Simulation summary

orthorhombic ScSbO4 (space group Cmmm), constrained to the ScBiO4 lattice / WC / calculated band gap: 0.92 eV